{"formula": "beta-Si3N4", "sg": "P63/m", "case": "Ir on Si's site", "xc": "HSE06 hybrid DFT", "shortest Ir–N separation, defect charge -3 [Å]": 1.84, "Ir displacement from the ideal lattice site, charge state -3 [Å]": 0.90, "shortest Ir–N separation, defect charge -4 [Å]": 1.93, "Ir displacement from the ideal lattice site, charge state -4 [Å]": 0.87, "shortest Ir–N separation, defect charge -5 [Å]": 2.04, "Ir displacement from the ideal lattice site, charge state -5 [Å]": 0.84}